crystal  symmetry  system  method  remark  result
Mo5WRu4  P4/mmm  -  MS1  -  density of states within about 0.2 eV of the Fermi level 1.199 states/eV per atom
rhombohedral MnIn₂SnO₆  R3, #146  +3% biaxial strain in the (10-10) plane  PBEsol  -  density of states within about 0.2 eV of the Fermi level 0.186 states/eV per atom; spin polarisation near the Fermi level 92.20 %; largest spin moment on one atom 4.364 μB; energy relative to the unstrained cell 13.69 meV/atom; mean in-plane stress, positive in tension 6.116 GPa
rhombohedral ordered AlP₀.₈Sb₀.₂  R3m, #160  +1.5% uniaxial strain along [0001]  PBEsol  -  density of states within about 0.2 eV of the Fermi level 0.071 states/eV per atom; energy relative to the unstrained cell 1.938 meV/atom; uniaxial stress, positive in tension 1.938 GPa
Na4Si3Ge  Pmm2  +1% biaxial strain in the (010) plane, other dimensions held  r²SCAN-L  -  density of states within about 0.2 eV of the Fermi level 0.279 states/eV per atom
A15 V₃Si  -  -  LDA  -  density of states within about 0.2 eV of the Fermi level 1.548 states/eV per atom
cubic CaInF₆  Fm3̄m, #225  +3% biaxial strain in the (001) plane, other dimensions held  BEEF-vdW  doubtful: the average over energy may be far from the value at the Fermi level itself, and can even change the other way  density of states within about 0.2 eV of the Fermi level 1.808 states/eV per atom
hexagonal UPtPb  P6̄2m, #189  -  LDA (VWN)  -  density of states within about 0.2 eV of the Fermi level 2.761 states/eV per atom; spin polarisation near the Fermi level 80.71 %; largest spin moment on one atom 2.264 μB
SnSi8C  R3m  at 6 GPa  LDA  -  density of states within about 0.2 eV of the Fermi level 0.152 states/eV per atom
hexagonal Pt₅Cu  P6̄2m, #189  -  LDA  -  density of states within about 0.2 eV of the Fermi level 1.618 states/eV per atom
cubic V₆RuCo  Pm3̄, #200  +0.5% uniaxial strain along [001]  r²SCAN  -  density of states within about 0.2 eV of the Fermi level 0.773 states/eV per atom; energy relative to the unstrained cell 0.333 meV/atom; uniaxial stress, positive in tension 1.783 GPa
orthorhombic IrGe  Pnma, #62  at 12 GPa  WC  -  density of states within about 0.2 eV of the Fermi level 0.509 states/eV per atom
cubic Au₇Co  Fm3̄m, #225  -  r²SCAN  not the ground state  density of states within about 0.2 eV of the Fermi level 0.309 states/eV per atom; spin polarisation near the Fermi level -4.93 %; elastic constant C11 178.9 GPa; elastic constant C12 140.3 GPa; largest spin moment on one atom 2.112 μB